{"compound": "GeAsP", "space_group": "Pmc2_1", "method": "r2SCAN+rVV10", "net magnetic moment μ [μB per atom]": 0.0}
{"compound": "GaCl", "space_group": "Cmcm", "method": "r2SCAN", "net magnetic moment μ [μB per atom]": 0.0}